{"formula": "2H-Ge0.5Si0.5", "xc": "DFT-r2SCAN", "√⟨u²⟩ per Cartesian component for Ge at 298 K [Å]": 0.078, "√⟨u²⟩ per Cartesian component for Si at 298 K [Å]": 0.079}
{"formula": "BaAg2SnTeSe3", "sg": "P1", "xc": "r2SCAN+rVV10 and r2SCAN", "remark": "signs depend on the cell's orientation", "piezoelectric strain tensor component d11 [pC/N]": 10.7, "piezoelectric strain tensor component d12 [pC/N]": -5.9, "piezoelectric strain tensor component d13 [pC/N]": -1.1, "piezoelectric strain tensor component d14 [pC/N]": -5.9, "piezoelectric strain tensor component d15 [pC/N]": -0.3, "piezoelectric strain tensor component d16 [pC/N]": -3.5}
{"formula": "Cs2SiF6", "sg": "Fm-3m, cubic", "xc": "DFT-r2SCAN", "cesium phonon band centre [1/cm]": 62, "silicon phonon band centre [1/cm]": 558, "fluorine phonon band centre [1/cm]": 334}
{"formula": "Co2(OH)3Cl", "sg": "C2/m, monoclinic", "xc": "r2SCAN+U", "phonon cutoff frequency [1/cm]": 3744, "zone-center wavenumber νLO of the highest longitudinal mode [1/cm]": 3744, "phonon band center [1/cm]": 762, "equivalent Debye temperature for the first phonon frequency moment [K]": 1462, "width of the largest phonon bandgap [1/cm]": 2819, "phonon zero-point energy EZP [meV atom⁻¹]": 141.7}